DFT results

r2SCAN+rVV10 gives the band of the O-H stretch of hydrogen-bonded OH bonded to Si and Ta (one mode per cell) at the reacting site before the step Ta-O-H* + HfCl4 → Ta-O-HfCl3* + HCl (earlier: TaCl5 binds at O-H and loses Cl as HCl, then H2O replaces the grafted group's Cl with OH, releasing HCl (four times)) on α-cristobalite SiO₂(101) slab bearing 4.9 single silanols (≡Si-OH) per square nanometer of surface (lateral cell size 1.6 nm²) (remark: such values missed their lab check in r2SCAN+rVV10; rough for a hydrogen-bonded group) an anharmonic wavenumber (Morse estimate) of 3460 cm-1.